First-principles data

Crystal, Symmetry, Case, Method, Result
InGaPSb, P3m1, +6.75% shear strain between [0001] and [1-100], LDA, energy relative to the unstrained cell 9.161 meV/atom; shear stress 1.657 GPa
8H-SiC, -, -1.5% strain applied along the [1-100] axis, PET-OMAD-S (machine-learned potential), "energy relative to the unstrained cell 3.186 meV/atom; uniaxial stress, positive in tension -6.582 GPa"
Ga7As6P, I-4m2, -, HSE, theoretical band gap 1.53 eV
AuAlO2, Pna2_1, -, r²SCAN, lowest optical phonon at the zone centre (negative if imaginary) 49.45 cm⁻¹